Compound, Case, Theory, Remark, Result
clean W(110) surface, "HfCl4 adsorbed on a full inhibitor layer of butylamine (bound by BuNH2 → C4H10N* + ½ H2; 6.1 per nm²), less one molecule per cell,, 1.48 nm² supercell, gas pressure 10 Pa", transition-state theory on r²SCAN+rVV10, not checked against measurements; with estimated vibrations, "log₁₀ of the equilibrium fractional surface coverage of the undissociated molecule at 250 °C, reactions excluded -9.3"
electron-induced loss of a singly charged chlorine cation from gas-phase AlCl₂(AsH₃) leaving neutral AlCl(AsH₃) and 2 free electrons, -, CCSD(T)//ωB97X-D3(BJ), not checked against measurements, 0 K thermochemical threshold energy 16.20 eV
Si(111) with one H bonded to every outermost Si atom, "etch step (*Si)2SiF2 + HF(g) + H2O(g) → (*Si)SiF3 + *SiH + H2O(g) (HF breaking the Si-Si back bond, with H2O as the proton's relay; once the site has reacted with 1 HF), 1.15 nm² slab cell", RPBE//r²SCAN+rVV10, r2SCAN+rVV10 missed its lab check on barriers; a lower path may exist, intrinsic activation energy (relative to the adsorbed reactant) 1.85 eV; transition-state energy vs. reactants at infinite separation 1.57 eV; reverse activation energy from the adsorbed products 2.16 eV
Al(N(CH₃)₃)* → Al* + N(CH₃)₃* on Al-terminated Al₃Ta(110), -, rev-vdW-DF2, -, "transition-state Al–N bond length for the bond being broken 3.11 Å; imaginary frequency of the transition state (magnitude, rigid slab) 41 cm^-1; Bader charge on the adsorbate in the transition state (net) 0.04 e; ZPE correction to the forward barrier -0.04 eV"